* Sc2(SO3)3 (P63/m): DFT-r2SCAN S NQCC (absolute value) 37.6 MHz, highest S NQR frequency 18.8 MHz
* Ac4CuO7 (C2/m): r²SCAN+U distance between the nearest copper and oxygen atoms 1.92 Å, distance between the nearest actinium and oxygen atoms 2.36 Å